glaserite-type tripotassium sodium diselenate (space group #164); r²SCAN; crystal density: 3.20 g/cm3; decomposition energy (negative if stable): -6 meV atom⁻¹; atomisation energy per atom: 3.78 eV/atom
hexagonal EuPdCu₄ (space group #187); r²SCAN; maximum local magnetic moment: 6.72 Bohr magnetons; magnetization: 0.86 T; abs((N_↑ − N_↓)/(N_↑ + N_↓)) at E_F: 50 %; min(E_non-FM) − E_FM: 10 meV per magnetic atom